First-principles data

| Formula | Case | Theory | Remark | Molecular adsorption energy (negative if bound) [eV] |
|---|---|---|---|---|
| hydroxylated (-111) surface of monoclinic HfO2 with terminal and bridging OH coverages of 2.3 and 2.3 nm⁻², respectively | bis(ethylcyclopentadienyl)ruthenium adsorbed, in-plane cell area 1.31 nm² | rev-vdW-DF2//r²SCAN+rVV10 | not checked against measurements | -0.87 |
| bare TiN(100) | Mo(CO)6 adsorbed on a full inhibitor layer of aniline (bound by aniline → C6H6N* + ½ H2; 4.5 per nm²), 1.78 nm² cell | optB88-vdW//r²SCAN+rVV10 | not checked against measurements | -0.42 |
| bare Ru(0001) | bis(ethylcyclopentadienyl)ruthenium adsorbed on a full inhibitor layer of phenylphosphonic acid (bound by PhPO3H2 → PC6H6O3* + ½ H2; 1.9 per nm²), less one molecule per cell,, 1.57 nm² cell | rev-vdW-DF2//r²SCAN+rVV10 | not checked against measurements | -1.06 |
| Pt(111) (clean surface) | MoCl5 adsorbed on a full inhibitor layer of butylphosphonic acid (bound by BuPO3H2 → PC4H10O3* + ½ H2; 4.8 per nm²), in-plane cell area 1.67 nm² | optB88-vdW//r²SCAN+rVV10 | not checked against measurements | -1.06 |
| beta-Si3N4 (0001) with 6.0 OH and 6.0 NH groups per nm² | bis(ethylbenzene)molybdenum adsorbed, in-plane cell area 1.50 nm² | ωB97M-V//r²SCAN+rVV10 | not checked against measurements; the slab has a lower form | -1.03 |
| W(110) (clean surface) | MoCl5 adsorbed on a full inhibitor layer of FC6H4NH2 (bound by FC6H4NH2 → C6H5NF* + ½ H2; 2.7 per nm²), in-plane cell area 1.48 nm² | optB88-vdW//r²SCAN+rVV10 | not checked against measurements; it binds more strongly between the inhibitors; the adsorbed precursor is ionized, so this holds only at about one per cell | -1.66 |
| Si0.5Ge0.5(100)-(2×1), with one Cl on each dimer atom | PH3 adsorbed, 1.22 nm² cell | optB88-vdW//r²SCAN+rVV10 | not checked against measurements; one random arrangement of the alloy | -0.20 |
| Cu(111) (clean surface) | dicarbonyl(cyclopentadienyl)(ethyl)ruthenium adsorbed on a full inhibitor layer of butanethiol (bound by BuSH → C4H9S* + ½ H2; 6.1 per nm²), less one molecule per cell,, in-plane cell area 1.48 nm² | optB88-vdW//r²SCAN+rVV10 | not checked against measurements | -0.73 |
| a-SiO2 (4.1 OH/nm²) | (cyclopentadienyl)tris(dimethylamido)hafnium adsorbed on a full inhibitor layer of (dimethylamino)dimethyl(octyl)silane (bound by SiMe2(nOct)(NMe2) + H* → SiC10H23* + C2H7N; 2.8 per nm²), less one molecule per cell,, in-plane cell area 1.45 nm² | HSE06-D3(BJ)//r²SCAN+rVV10 | not checked against measurements; a better pose may have been missed; one patch of a glass that a learned potential made; the reference layer relaxed to a lower form; the slab has a lower form | -0.89 |
| Mo(110) (clean surface) | H2 adsorbed on a full inhibitor layer of iodoethane (bound by EtI → C2H5* + I*; 2.6 per nm²), in-plane cell area 1.54 nm² | rev-vdW-DF2//r²SCAN+rVV10 | r2SCAN+rVV10 missed its lab check on layers' densities and losses | -0.06 |
| 4H-SiC(0001), with one H on each top Si atom | (1-ethyl-1,4-cyclohexadiene)(ethylbenzene)ruthenium adsorbed, 0.98 nm² cell | optB88-vdW//r²SCAN+rVV10 | not checked against measurements; crowded by its periodic images; on the hexagonally stacked one of this polytype's two terraces | -1.01 |